Computed values

1. Ir(cyclo[CCHCHCHCH])(CH2CHCHCH2) adsorbed on Ir(111): optB88-vdW//rev-vdW-DF2 (remark: the same calculation in rev-vdW-DF2 missed its lab check) formation energy referenced to solid Ir and gas-phase CH4 and H2 7.91 eV
2. an adlayer of atomic C on Al-terminated γ-TiAl(110), 1.37 nm² cell: rev-vdW-DF2 (remark: a forced packing, past saturation) work function for an areal density of 12.4 adsorbates per nm² 4.36 eV, layer-averaged Bader charge of the adsorbates at a surface density of 12.4 nm⁻² -2.28 e
3. Ge(100) slab with Cl surface coverage of 6.3 atoms per square nanometre, built from the bare p(2×2) surface with buckled dimers, in-plane supercell area: 1.28 nm2: r2SCAN+rVV10 (remark: this method missed its lab check on level shifts) VBM position of the slab on the absolute vacuum scale -6.40 eV, slab EC relative to the vacuum level -5.08 eV
4. cyclic adsorbate CH(SiCl3)CHCHCHCH on the Si termination of hexagonal MoSi2(10-11): r2SCAN+rVV10//rev-vdW-DF2 (remark: the same calculation in rev-vdW-DF2 missed its lab check) adsorption energy, with more negative values meaning stronger binding -1.56 eV, energy of formation from HCl(g), SiH4(g), CH4(g) and H2(g) 2.52 eV
5. O-site N dopant in low-density a-InGaZnO4 (5.24 g/cc), O site originally coordinated by two Ga at 1.84 and 1.84 Å and one Zn at 2.04 Å: DFT-r2SCAN (remark: a learned potential made the glass; not checked against measurements, and a related check on crystals missed; a single hole may be bound too weakly; one site in one model) (0/+1) charge transition level below the CBM 0.90 eV, (−1/0) charge transition level below the CBM 0.20 eV, (0/+1) charge transition level above the VBM 0.45 eV, (−1/0) charge transition level above the VBM 1.15 eV
6. gaseous AlMe(NHtBu), name: (tert-butylamido)(methyl)aluminium: binary-encounter-Bethe (BEB) theory on Hartree-Fock orbitals with an ωB97M-V threshold (remark: not checked against measurements) Maxwellian electron-impact ionization rate coefficient at Te = 2 eV 1e-15 m³/s, Maxwellian electron-impact ionization rate coefficient at Te = 3 eV 5.6e-15 m³/s, Maxwellian electron-impact ionization rate coefficient at Te = 5 eV 2.9e-14 m³/s, Maxwellian electron-impact ionization rate coefficient at Te = 10 eV 1.4e-13 m³/s
7. YAu2 in I4/mmm: RPBE + Boltzmann transport (remark: the same calculation in r2SCAN missed its lab check) ρa(295 K), phonon-limited 13.2 micro-ohm cm, ρph along the c axis at 295 K 9.49 micro-ohm cm, direction-averaged phonon-limited resistivity at 295 K 11.7 micro-ohm cm
8. reaction Ru(C6H6)(chd)* → Ru(cyclo[CH2CHCHCHCHCH])(C6H6)* + H* on Ru(0001) precovered with 7.5 NH per nm², 1.59 nm² cell, chd: 1,3-cyclohexadiene: harmonic transition-state theory on rev-vdW-DF2 (remark: this method missed its lab check on clean surfaces' barriers; may be too fast, as any rise to the separated fragments isn't counted) log10 of the forward rate constant in s⁻¹ at 200 °C 5.0, log10 of the forward rate constant in s⁻¹ at 300 °C 6.3, log10 of the forward rate constant in s⁻¹ at 400 °C 7.3
9. 4H-SiC, carbon vacancy defect, C(k) site, total magnetization 1 μ_B (q = -1) and 0 μ_B (q = -2): DFT-r2SCAN (remark: one charge is never the lowest (negative U); this level is far from its measurements; this method missed its lab check) (−2/−1) charge transition level above the VBM 2.35 eV, (−2/−1) charge transition level below the CBM 0.26 eV
10. ScF3(100) at its fivefold site, reaction ScCl* + F* + SiCl4(g) → ScCl2* + SiFCl3(g) at a top Sc atom (originally bonded to 5 F), in-plane supercell area: 1.62 nm2: r2SCAN+rVV10 (remark: not checked against measurements; a state may be metastable) reaction energy of the ligand's uptake -0.24 eV
11. H–Kr pair (neutral atoms, isolated), pair energy minus the sum of the isolated-atom energies, lowest state found: scalar-relativistic r2SCAN (remark: not checked against measurements) potential energy of interaction with the atoms 0.6 Å apart 58.06 eV, potential energy of interaction with the atoms 0.7 Å apart 35.53 eV, potential energy of interaction with the atoms 0.8 Å apart 22.23 eV, potential energy of interaction with the atoms 0.9 Å apart 14.38 eV, potential energy of interaction with the atoms 1 Å apart 9.656 eV, potential energy of interaction with the atoms 1.1 Å apart 6.696 eV
12. inward O diffusion at Nb(110), O at 1.6 at./nm², from its strongest binding site on the surface to its strongest within 2.15 Å below it: r2SCAN+rVV10 on rescaled rev-vdW-DF2 geometries overall electronic energy barrier (w/o ZPVE) 1.69 eV